DFT results

B2GP-PLYP-D3(BJ)//ωB97X-D3(BJ) gives the gas-phase dissociative ionization e⁻ + AlMe2(iPr) → AlMe(iPr)⁺ + CH3 + 2 e⁻ (remark: not checked against measurements) a thermochemical onset at 0 K of 9.43 eV.
r²SCAN gives P_O in baddeleyite-type HfO2 (O sublattice position coordinated by 4 Hf atoms, mean separation 2.20 Å, total spin magnetization 0 μB (charge state +3), 1 μB (charge state +2), metastable state of the +2 defect) (remark: it has rearranged away from the named sites; one charge is never the lowest (negative U); the host also self-traps holes; from an extrapolated curve; such barriers missed their lab check, and real ones can be far lower) an Eb (Marcus), hole capture, q = +2 of 1.71 eV.
rev-vdW-DF2 gives solid Al(C4H10NO)(tBu)2 (C4H10NO has SMILES CNCCC[O-]) (molecular crystal, space group Pbcn, 8 formula units per primitive cell, hypothetical packing copied from the Ga analogue) a mass density of 1.058 g/cm3, a minimum lattice parameter, min(a, b, c) of 9.928 Å, a length of the second-longest crystallographic axis of 15.328 Å and a longest unit-cell edge of 18.931 Å.
detailed balance with unit sticking on rev-vdW-DF2 predicts that HN(CH3)2 adsorbed on the Si-terminated TiSi(210) surface (b < c < a) (remark: this method missed its lab check on binding energies) has a log₁₀ of the desorption rate coefficient in s⁻¹ at 200 °C of 3.0, a log₁₀ of the desorption rate coefficient in s⁻¹ at 300 °C of 5.3 and a log₁₀ of the desorption rate coefficient in s⁻¹ at 400 °C of 7.0.